{"formula": "near-interface oxygen vacancy in a-Al2O3/a-SiO2", "case": "6.1 Å into the amorphous SiO2 from interface 1, total charge 0, reaction: among the atoms of Si-Si + HF, a step that breaks F-H and forms Si-H and Si-F", "xc": "HISS", "remark": "one path at one site in one model; a more direct path may be much lower; may include a change elsewhere in the stack; the reactants have a lower arrangement; not checked against measurements", "forward reaction barrier [eV]": 0.05}
{"formula": "monoclinic InGaZnO4", "sg": "P2/m", "case": "pair made of a N-for-O substitution and an In vacancy, Ga and Zn ordered in rows, charge +1, spin 1/2, on the In site with 6 O at a mean 2.19 Å and the O site with 1 Ga and 3 In at a mean 2.15 Å, about C1 symmetry, nucleus: Zn with 4 O at 1.93 to 2.16 Å, 3.84 Å from the atom with the most spin", "xc": "DFT-HSE06", "remark": "the isotropic part lacks core polarization", "principal component of A(⁶⁷Zn) with the smallest absolute value [MHz]": 1.43, "middle ⁶⁷Zn A-tensor principal value (ordered by magnitude) [MHz]": 1.53, "⁶⁷Zn principal hyperfine coupling constant (largest in magnitude) [MHz]": 2.24}
{"formula": "AlH2I* → AlH2* + I* on the Al-terminated NiAl(100) surface", "xc": "optB88-vdW//rev-vdW-DF2", "remark": "the same calculation in rev-vdW-DF2 missed its lab check", "ETS − EIS, with the adsorbed reactant as initial state [eV]": 0.06, "Ea,app (from the gas-phase reactant) [eV]": -2.75}
{"formula": "amorphous gallium zinc oxide with an atomic Ga:Zn ratio of 2:1", "case": "Zn atom (bonded to 4 O; 3.82 Å from the defect) at interstitial H (charge -1; as H on metal; nearest metals Ga at 1.6 Å, Ga at 2.0 Å, Ga at 2.5 Å, Ga at 3.1 Å and Zn at 3.4 Å)", "xc": "DFT-r2SCAN", "remark": "such values missed their lab check; a learned potential made the glass; usually not the lowest form at this charge", "C_Q (e²qQ/h) of ⁶⁷Zn [MHz]": -13.4, "electric field gradient asymmetry parameter": 0.32}